Computed values

At the PET-OMAD-S (machine-learned potential) level, Mg2Hf4CN (P-3m1, no. 164) shows a min. optical phonon freq. at Γ (imag. as negative) of 32.44 cm^-1.
At the HSE06 hybrid DFT level, MoZn4Cd2 (I4/mmm, no. 139) shows a min. optical phonon freq. at Γ (imag. as negative) of 53.63 cm^-1.
At the MACE-MPA-0 (machine-learned potential) level, MgCoPI (Pmm2, no. 25) shows a min. optical phonon freq. at Γ (imag. as negative) of -41.14 cm^-1.
At the MACE-MPA-0 (machine-learned potential) level, ordered Rb0.5Na2.5As (P3m1, no. 156) shows a min. optical phonon freq. at Γ (imag. as negative) of 47.73 cm^-1.